{"formula": "a free-standing (100) film of 8 cation layers cut from tetragonal (P42/nmc) HfO2", "case": "indexed on a 3.6 × 3.6 × 5.2 Å cell, with 1 × (O replaced by 2 F) on each face per 37 Å² cell", "xc": "r2SCAN+rVV10", "remark": "not checked against measurements; it may have no barrier to the lower form; only metastable", "average cation Bader charge in cation layer 1 (counted from the surface with the higher vacuum level) [e]": 2.66, "average cation Bader charge in cation layer 2 (counted from the surface with the higher vacuum level) [e]": 2.65, "average cation Bader charge in cation layer 3 (counted from the surface with the higher vacuum level) [e]": 2.68, "average cation Bader charge in cation layer 4 (counted from the surface with the higher vacuum level) [e]": 2.67, "average cation Bader charge in cation layer 5 (counted from the surface with the higher vacuum level) [e]": 2.68, "average cation Bader charge in cation layer 6 (counted from the surface with the higher vacuum level) [e]": 2.66}